Computed values

At the r²SCAN level, Al₂Au₂SrY (Pmn2₁) shows a mean separation ⟨d⟩ between yttrium and its 16 closest neighbors of 3.401 angstrom.